r2SCAN+rVV10 predicts that an F atom (bonded to Ir of the surface; one of 3 alike) of reacted SF6 (split into F3S (on Ir) and 3 × F (on Ir)) on bare Ir(111) slab (adsorbed at an areal density of 0.98/nm²) (remark: other products may be lower) has a F–Ir(surf) bond length of 1.97 Å and a height relative to the topmost heavy atom of the surface before adsorption of 2.0 Å.